Calculated properties

- Cs₃Bi₃Te₂SSe₃ (Cm, #8): r2SCAN me* 0.20 mₑ
- TlPF₆ (R3̄, #148): r2SCAN me* 0.73 mₑ
- BaAl₂ZrO₆ (P3̄m1, #164): r2SCAN me* 1.74 mₑ
- Li3Au3HF5 (Cm): r2SCAN me* 1.17 mₑ
- In₂Ga₂TeSe₂S (Cm, #8): r2SCAN+rVV10 me* 0.18 mₑ
- Rb₃NbO₄ (I4/mmm, #139): r2SCAN (remark: doubtful) me* 0.38 mₑ
- TiSiO4 (I-4m2): LDA (remark: doubtful) me* 1.02 mₑ
- Sr₂Au₂AsPO₈ (Amm2, #38): r2SCAN me* 0.45 mₑ
- AgRbK₂OI₂ (I4mm, #107): LDA me* 0.35 mₑ
- Gd₂Si₂O₇ (C2/m, #12): PBEsol+U me* 0.51 mₑ
- NaAlTe₂ (R3̄m, #166): MS-B86bl me* 0.30 mₑ
- LiNbO3-type MgTiO3 (R3c): PBEsol+U me* 1.87 mₑ
- Ca4H5F3 (P-43m): mBEEF me* 1.38 mₑ
- TlPSSe₂ (Immm, #71): r2SCAN (remark: doubtful) me* 1.18 mₑ
- Ga3AlAsSb3 (Cm): r2SCAN+D3(BJ) (remark: doubtful) me* 0.15 mₑ
- Cd₂AsAt (I4̄2d, #122): r2SCAN me* 0.07 mₑ